Within r²SCAN + T-matrix and Boltzmann transport, substitutional lead on the carbon site (PbC) in 3C-SiC [F-43m, No. 216] (neutral) (remark: this method missed its lab check) is found to have a concentration of defects at which the phonon thermal conductivity at 300 K falls by 10% of 1.9e+18 cm^-3 and a concentration of defects at which the phonon thermal conductivity at 300 K falls by 50% of 3.2e+19 cm^-3.